First-principles data

* calcium zirconate (001) on a lead zirconate (100) substrate: r²SCAN+rVV10 with HSE06 band edges VBO (CaZrO₃ − PbZrO₃) -2.44 eV, CBO (CaZrO₃ − PbZrO₃) -0.337 eV